Computed values

With HSE06, we obtain for B on P's site in GaAl3P4 in P-43m (an ordered alloy) a distance from the B atom to its nearest neighbour, Ga (charge 0) of 2.13 Å, a displacement of the B atom from the lattice site (charge 0) of 0.07 Å, a distance from the B atom to its nearest neighbour, Ga (charge -1) of 2.08 Å, a displacement of the B atom from the lattice site (charge -1) of 0.09 Å, a distance from the B atom to its nearest neighbour, Ga (charge -2) of 2.05 Å and a displacement of the B atom from the lattice site (charge -2) of 0.01 Å.